Computed values

DFT-PBE run on PtPdSiGe (space group Pc), 2 + 2 superlattice finished: D_calc = 10.43 g/cm3, ⟨d_NN⟩ = 2.472 angstrom, a-axis lattice constant = 7.251 angstrom, unit cell dimension b = 6.188 angstrom, c = 5.712 angstrom, β angle of the conventional unit cell = 90.02 °
DFT-PBE run on Pd2GeSi (space group Pmc2_1) finished: mean atomic volume = 16 Å³ per atom
PW91 run on 2H delafossite CuAlO2 (remark: doubtful: it includes the strain energy of another functional's geometry) finished: ΔH_f = -2.1 eV atom⁻¹
DFT (LDA) run on FeCoPt2Pd2Ni2 (space group Pmmm), 1 + 1 superlattice finished: total magnetic moment per atom = 1.0 μB/atom
HSE06@PBE run on InS, nanosheet, two layers, parallel, S over In finished: theoretical min. direct gap = 2.121 eV
DFT-PBE run on Cs2AgAuO2 (space group C2/m), 1 + 1 superlattice (remark: doubtful) finished: reciprocal of the direction-averaged inverse hole effective mass = 0.632 m_e
DFT-PBEsol run on Pb2Sn2Se2TeS (space group P4/mmm), 1 + 1 superlattice finished: ΔH_f = -0.4 eV atom⁻¹
LDA (VWN) run on HfZrTi2Nb2N6 (space group P3m1), 2 + 2 superlattice finished: density of states N(E) averaged over approximately E_F ± 0.4 eV = 0.390 states/eV per atom
DFT (r2SCAN) run on ZnCdS2 (space group Pmmm), 3 + 3 superlattice finished: mean Zn–neighbor distance (6 nearest neighbors) = 2.578 angstrom
r2SCAN+D3(BJ) run on TaS2, nanosheet, two layers, parallel, S over a deeper S finished: a-axis lattice constant = 3.368 angstrom, ⟨d_NN⟩ = 2.466 angstrom, vertical distance between the top and bottom atoms = 8.969 angstrom, centre-to-centre interlayer spacing = 5.932 angstrom
DFT-PBE run on CuAu-ordered AlGaN2 (space group P-4m2), 1 + 1 superlattice finished: electron effective mass = 0.23 m_e
PBE+D3 run on LiCuClBr (space group Pm), 1 + 1 superlattice (remark: doubtful: it includes the strain energy of another functional's geometry) finished: ΔH_f = -1.3 eV atom⁻¹
DFT-PBE run on tetragonal perovskite PbTiO3 finished: ΔH_f = -2.3 eV atom⁻¹; vs experimental value: formation enthalpy -1198.7 kJ/mol (macedonite, 298.15 K)
PET-OMat-S (machine-learned potential) run on CoRhNi2Cu2 (space group P3m1), 1 + 1 superlattice finished: incompressibility = 181 GPa
DFT-PBEsol run on Ga4P2SbAs (space group Cm), 1 + 1 superlattice finished: mean As–neighbor distance (4 nearest neighbors) = 2.460 angstrom, mean Sb–neighbor distance (4 nearest neighbors) = 2.564 angstrom
DFT (LDA) run on InGaSeTe, nanosheet, two layers, turned 180°, Te over Se (remark: doubtful) finished: VBM depth below vacuum = 5.7 eV
DFT (r2SCAN) run on InGaAl2AsP2Sb (space group Pm), 1 + 1 superlattice finished: theoretical bandgap energy = 0.4 eV
PET-OMat-S (machine-learned potential) run on Pt3PdSi2Ge2 (space group Pm), 1 + 1 superlattice finished: mean atomic volume = 16 Å³ per atom
PET-OMat-S (machine-learned potential) run on MnCoAs (space group F-43m) finished: ΔH_f = -0.2 eV atom⁻¹
RPBE run on LiAg3 (space group P6_3/mmc) (remark: doubtful: it includes the strain energy of another functional's geometry) finished: ΔH_f = -0.1 eV atom⁻¹
rev-vdW-DF2 run on Mn2S2TeSe (space group Pm), 1 + 1 superlattice finished: mean Se–neighbor distance (3 nearest neighbors) = 2.451 angstrom, mean Te–neighbor distance (3 nearest neighbors) = 2.668 angstrom
PBE0@PBE run on Hf2SnSiO8 (space group Pc), 2 + 2 superlattice finished: theoretical bandgap energy = 5.3 eV
HSEsol run on GeSb2STe3, nanosheet finished: theoretical min. direct gap = 0.716 eV
DFT (r2SCAN) run on H2CaCdO2Cl2 (space group P3m1), 1 + 1 superlattice (remark: doubtful) finished: reciprocal of the direction-averaged inverse hole effective mass = 1.909 m_e
hybrid DFT (HSE06) run on cubic BaTiO3 finished: theoretical bandgap energy = 3.2 eV; vs experimental value: band gap 3.41 eV (thermal gap from high-temperature equilibrium conductivity (above 600 C), conductivity minimum vs PO2)
PBEsol+U run on NiClBr, sheet finished: maximum local spin moment = 1.632 μ_B
DFT (LDA) run on NbMoSe2S2 (space group P-6m2), 2 + 2 superlattice (remark: doubtful) finished: density of states N(E) averaged over approximately E_F ± 0.4 eV = 0.409 states/eV per atom
PBE+D3(BJ) run on Al2GeI2, nanosheet, two layers, parallel, I over I finished: a-axis lattice constant = 3.874 angstrom, ⟨d_NN⟩ = 2.741 angstrom, vertical distance between the top and bottom atoms = 17.03 angstrom, centre-to-centre interlayer spacing = 10.54 angstrom
DFT (r2SCAN) run on NbWSSe3 (space group Pmm2) finished: density of states N(E) averaged over approximately E_F ± 0.4 eV = 0.385 states/eV per atom
MACE-MPA-0 (machine-learned potential) run on CdZnSeS (space group P-4m2), 4 + 4 superlattice finished: mean atomic volume = 25 Å³ per atom
rev-vdW-DF2 run on MoVTeSSe2 (space group P3m1), 1 + 1 superlattice finished: D_calc = 6.199 g/cm3, ⟨d_NN⟩ = 2.505 angstrom, a-axis lattice constant = 3.327 angstrom, c = 12.98 angstrom, mean S–neighbor distance (3 nearest neighbors) = 2.438 angstrom, mean Te–neighbor distance (3 nearest neighbors) = 2.688 angstrom
DFT (r2SCAN) run on Si3Ge3Sn2 (space group Pm), 1 + 1 superlattice finished: ΔH_f = 0.1 eV atom⁻¹